Compound, Symmetry, Theory, Isotropic shear modulus μ (Hill approximation) [GPa], Modulus of elasticity (Hill average) [GPa], Maximum phonon frequency at Γ (simulation cell) [cm^-1], ΔH_mix relative to CuCl (P63mc) and CuBr (P63mc) [meV/atom], Isotropic Poisson ratio (VRH), Longitudinal wave velocity of the polycrystalline aggregate [km/s]
Cu6BrCl5, #157, PET-OMAD-S (machine-learned potential), 8.98, 25.64, 263.2, 2.026, 0.428, 3.909